First-principles data

At the DFT (r2SCAN) level, NaAgAl₂S₄ in I4̄ (+1% biaxial strain in the (001) plane) shows an E(ε) − E(0) of 0.580 meV atom⁻¹ and a mean in-plane stress σ∥ (positive = tensile) of 0.423 GPa. At the DFT (r2SCAN) level, ZnTe in F-43m (+1.5% shear strain between [001] and [110]) shows an E(ε) − E(0) of 0.676 meV atom⁻¹ and a shear stress of 0.505 GPa.